DFT results

zinc oxide, point defect Sb_Zn, spin magnetic moments of 1 and 0 μB in charge states +2 and +1, respectively
functional: DD-r²SCAN
remark: one charge is never the lowest (negative U); such values missed their lab check
vertical emission energy if radiative (electron capture at charge +2): 0.69 eV
vertical photoionization energy (electron release from charge +1): 2.43 eV
vertical emission energy if radiative (hole capture at charge +1): 0.92 eV
vertical photoionization energy (hole release from charge +2): 2.66 eV

baddeleyite-type hafnia, Si_Hf-H_i associate, spin magnetic moments of 1 and 0 μB in charge states 0 and -1, respectively
functional: DD-r²SCAN
remark: one charge is never the lowest (negative U); the host also self-traps holes; such values missed their lab check
vertical emission energy if radiative (hole capture at charge -1): 0.53 eV
vertical photoionization energy (hole release from charge 0): 5.76 eV

ordered Hf0.5Zr0.5O2 in Pc, #7, point defect Cr_Hf, spin magnetic moments of 2 and 3 μB in charge states 0 and -1, respectively
functional: HISS
remark: such values missed their lab check
vertical emission energy if radiative (electron capture at charge 0): 3.20 eV
vertical photoionization energy (electron release from charge -1): 5.95 eV

3C-silicon carbide, point defect Ir_Si, spin magnetic moments of 0 and 1 μB in charge states +1 and 0, respectively
functional: HSE06 hybrid DFT
remark: such energies were too low in their lab check
vertical emission energy if radiative (electron capture at charge +1): 0.09 eV
vertical photoionization energy (electron release from charge 0): 0.68 eV
vertical emission energy if radiative (hole capture at charge 0): 1.55 eV
vertical photoionization energy (hole release from charge +1): 2.14 eV

monoclinic gallium(III) oxide, point defect P_O, O site surrounded by 4 Ga atoms averaging 2.01 Å away, m_tot(q = +4) = 1 μB, m_tot(q = +3) = 0 μB
functional: HISS
remark: it has rearranged away from the named sites; one charge is never the lowest (negative U); the same atoms are lower as another defect; an unsure charge correction; such values missed their lab check
vertical emission energy if radiative (electron capture at charge +4): 1.21 eV
vertical photoionization energy (electron release from charge +3): 4.68 eV

gallium nitride, point defect Ta_i, spin magnetic moments of 0 and 1 μB in charge states +3 and +2, respectively
functional: HSE06 hybrid DFT
remark: the same atoms are lower as another defect; such energies were too low in their lab check
vertical emission energy if radiative (electron capture at charge +3): 0.38 eV
vertical photoionization energy (electron release from charge +2): 1.65 eV
vertical emission energy if radiative (hole capture at charge +2): 1.57 eV
vertical photoionization energy (hole release from charge +3): 2.84 eV

monoclinic ZrO2 in P21/c, Ba on Zr's site, net spin 1 μB at charge -1 and 0 μB at charge -2
functional: HISS
remark: one charge is never the lowest (negative U); the host also self-traps holes; such values missed their lab check
vertical emission energy if radiative (hole capture at charge -2): 0.48 eV
vertical photoionization energy (hole release from charge -1): 3.72 eV

alpha-quartz silica, B_Si-Ge_Si associate, spin magnetic moments of 1 and 0 μB in charge states 0 and -1, respectively
functional: HSE06 hybrid DFT
remark: such energies were too low in their lab check
vertical emission energy if radiative (electron capture at charge 0): 3.57 eV
vertical photoionization energy (electron release from charge -1): 6.96 eV
vertical emission energy if radiative (hole capture at charge -1): 0.86 eV
vertical photoionization energy (hole release from charge 0): 4.25 eV

silicon, C_Si-N_Si associate, spin magnetic moments of 1 and 0 μB in charge states 0 and -1, respectively
functional: DD-r²SCAN
remark: such values missed their lab check
vertical emission energy if radiative (electron capture at charge 0): 0.45 eV
vertical photoionization energy (electron release from charge -1): 0.68 eV
vertical emission energy if radiative (hole capture at charge -1): 0.47 eV
vertical photoionization energy (hole release from charge 0): 0.69 eV

aluminum nitride, Mg_Al-V_Al associate, net magnetization 2 μB (q = +2), 1 μB (q = +1), metastable geometry for q = +1
functional: HSE06 hybrid DFT
remark: the same atoms are lower as another defect; one charge is never the lowest (negative U); such energies were too low in their lab check
vertical emission energy if radiative (electron capture at charge +2): 4.00 eV
vertical photoionization energy (hole release from charge +2): 1.59 eV

A-lanthana, vanadium atom occupying a lanthanum lattice site, spin magnetic moments of 1 and 0 μB in charge states +3 and +2, respectively
functional: r2SCAN meta-GGA
remark: one charge would lose its carrier to a band; such energies were too low in their lab check
vertical emission energy if radiative (electron capture at charge +3): 3.49 eV

cubic yttria in Ia-3, #206, point defect Al_Y, Y site surrounded by 6 O atoms averaging 2.28 Å away, m_tot(q = 0) = 0 μB, m_tot(q = -1) = 1 μB
functional: HSE06 hybrid DFT
remark: the host also self-traps holes; such energies were too low in their lab check
vertical emission energy if radiative (hole capture at charge -1): 4.02 eV